an O vacancy with 2 N in place of 2 O beside it near the interface of amorphous Al2O3 on amorphous InGaZn4O7, 0.2 Å into the amorphous Al2O3 from interface 1 / HISS (remark: one site in one model; shallow levels aren't counted; includes a wider rearrangement of the stack) / thermodynamically stable charge state with EF at the valence band maximum of amorphous InGaZn4O7 4 e / defect charge state with the Fermi level at the conduction band edge of amorphous InGaZn4O7 0.00 e